Computed values

- ZnF₂ (110), ligand transfer F* + SiBr4 → Br* + SiFBr3, which hands Br to a top Zn atom (originally bonded to 5 F), 1.65 nm² supercell: transition-state theory on ωB97M-V//r2SCAN+rVV10 (remark: r2SCAN+rVV10 missed its lab check on barriers) log10 of the rate of crossing the barrier in s⁻¹ (from the gas at 1 Torr, per free site, 150 °C) 2.2, log10 of the rate of crossing the barrier in s⁻¹ (from the gas at 1 Torr, per free site, 250 °C) 1.8, log10 of the rate of crossing the barrier in s⁻¹ (from the gas at 1 Torr, per free site, 350 °C) 1.6, log10 of the rate constant of crossing the barrier in s⁻¹ (from the adsorbed state, 150 °C) 4.8, log10 of the rate constant of crossing the barrier in s⁻¹ (from the adsorbed state, 250 °C) 6.2, log10 of the rate constant of crossing the barrier in s⁻¹ (from the adsorbed state, 350 °C) 7.2
- ZB InP, Cuᵢ defect, defects of charge +1 at 1 × 10²⁰ cm⁻³, no scattering by free electrons or holes: HSE06 (partly with r2SCAN force constants) + T-matrix and Boltzmann transport (remark: the same calculation in r2SCAN missed its lab check on dopants that give free carriers; the defect's scattering is probably a little low; rough, as it relaxed to another structure than r2SCAN's; that move may be an artifact of one k-point) mean phonon-defect scattering rate from the force-constant change alone (0.5 THz) 0.0062 ns⁻¹, mean phonon-defect scattering rate from the force-constant change alone (1 THz) 0.25 ns⁻¹, mean phonon-defect scattering rate from the force-constant change alone (1.5 THz) 5.5 ns⁻¹, mean phonon-defect scattering rate from the force-constant change alone (2 THz) 24 ns⁻¹, mean phonon-defect scattering rate from the force-constant change alone (3 THz) 20 ns⁻¹
- non-crystalline In-Zn oxide of metal composition In:Zn = 2:1, O atom (bonded to 2 In and 2 Zn; 2.87 Å from the defect) at interstitial H (charge -1; as a hydroxyl; nearest metals Zn at 2.5 Å, Zn at 2.6 Å, In at 2.7 Å, In at 2.8 Å and In at 2.9 Å): LAK on r2SCAN geometries (remark: such values missed their lab check; a learned potential made the glass; metals trap two of the electrons, and in HSE06 such forms are almost never as stable as charge +1; includes a lasting rearrangement of the glass) quadrupole coupling C_Q of ¹⁷O 2.04 MHz
- WSe₂ (2H polytype, P63/mmc) containing 6.7×10²⁰ Cl atoms per cm³ on 2.08% of its Se lattice sites, periodically doped bulk layered solid, neutral dopants, cell held at the pristine r2SCAN+rVV10 size and shape, no spin-orbit interaction: r2SCAN on r2SCAN+rVV10 geometries (remark: the same calculation in HSE06 missed its lab check) optical effective mass along c (undoped host with as many electrons in rigid bands) 0.534 m_e, optical effective mass perpendicular to c (undoped host with as many electrons in rigid bands) 0.593 m_e
- N,Cl-codoped monoclinic ZrO₂ (P21/c) with N on 3.12% and Cl on 3.12% of anion sites, fully relaxed Zr₃₂O₆₀N₂Cl₂ supercell: LDA (remark: not checked against measurements) energy relative to the polar Pca21 phase -47.3 meV per formula unit
- the reaction H2* → 2 H* on Mo(321) precovered with 3.0 (CH3)3CN per nm², 1.67 nm² cell: RPBE//rev-vdW-DF2 (remark: not checked against measurements; the layer rearranges into a higher form than its reference, and a lower one may exist; an adsorbed state may be short-lived; it may split as it lands; the layer has a lower arrangement that the search missed; the search may have missed a lower arrangement of the layer) reaction energy (each species adsorbed separately) -1.82 eV
- non-crystalline Ga-Zn oxide of metal composition Ga:Zn = 5:1, O atom (bonded to 3 Ga; 2.65 Å from the defect) at an O vacancy with one H 2.9 Å away (charge -1; as H on metal; the missing O was bonded to 3 Ga; the metals nearest to the vacant site are Ga at 1.5 Å, Ga at 1.6 Å, Ga at 2.1 Å, Ga at 3.1 Å and Ga at 3.5 Å): r²SCAN (remark: not checked against measurements; a learned potential made the glass; metals trap two of the electrons; without the cell's charged background, about 0.2 eV higher per unit of positive charge; with the core hole its sign may differ) initial-state O 1s binding-energy shift (relative to its element's mean in the defect-free film) 0.36 eV, initial-state O 1s binding-energy shift (relative to the same atom without the defect) -0.58 eV
- 4H-SiC, Cl_C–Fᵢ, 4H polytype, charge +1, spin 1/2, on the hexagonal site of C, about C1 symmetry, nucleus: Si with 3 C at 1.83 to 1.84 Å, 1 Cl at 2.55 Å and 1 Si at 2.63 Å, with the most spin: HSE06 (remark: the isotropic part lacks core polarization) isotropic ²⁹Si hyperfine coupling a -102 MHz, axial ²⁹Si hyperfine coupling b (A∥ = a + 2b) -45.7 MHz
- diamond cubic Si, Bᵢ defect, defect charge of -1: HSE06 (partly with r2SCAN force constants) + T-matrix (remark: not checked against measurements; rough, as its electronic state depends on the k-points) lowest resonant phonon-scattering frequency (sharp or broad, from the scattering phase shifts) 3.1 THz
- fluorine interstitial (F_i) in a-In-Ga-Zn-O with In:Ga:Zn = 4:2:3, site where it relaxes to a fluoride ion in the -1 charge state, d(F–Zn) = 2.05 Å, d(F–In) = 2.19, 2.31 Å, E_F = E_C, μ_F = ½E(F₂): r²SCAN (remark: a learned potential made the glass; not checked against measurements; one site in one model; includes a lasting rearrangement of the glass) formation energy (charge -1) -3.87 eV
- β-Ga₂O₃ (C2/m), Fe_Ga–Mg_Ga, charge +1, spin 3/2, on the Ga site with 6 O at a mean 2.00 Å and the Ga site with 6 O at a mean 2.00 Å, about C1 symmetry, nucleus: O with 1 Fe at 1.86 Å and 2 Ga at 1.89 to 1.91 Å, 1.86 Å from the atom with the most spin: HSE06 (remark: the ground state is unsure) isotropic ¹⁷O hyperfine coupling a -6.61 MHz, axial ¹⁷O hyperfine coupling b (A∥ = a + 2b) -4.75 MHz, quadrupole coupling eQVzz/h of ¹⁷O 7.20 MHz, field-gradient asymmetry η 0.83, net spin on the atom (in its Voronoi cell) 0.038 electrons, net s spin on the atom (in its PAW sphere) 0.002 electrons
- one Ni adatom at the A step of Rh(111), the step with a square microfacet: PBEsol (remark: the same calculation in r2SCAN+rVV10 missed its lab check on barriers) hopping barrier on the upper terrace 0.149 eV, hopping barrier along the step's foot 0.671 eV, barrier for descending the step by a hop, from its upper edge 0.553 eV, Ehrlich-Schwoebel barrier by a hop (descent saddle less terrace saddle) 0.448 eV, barrier for descending the step by exchange, from its upper edge 0.624 eV, Ehrlich-Schwoebel barrier by exchange (descent saddle less terrace saddle) 0.519 eV